Computed values

At the GGA-PBE level, LiBeN in P6_3/mmc, no. 194 shows a G of 92 GPa and a tensile modulus of 218 GPa.
At the r2SCAN+U level, Ba2MnTaO6 in I4/mmm, no. 139 shows a G of 89 GPa and a tensile modulus of 222 GPa.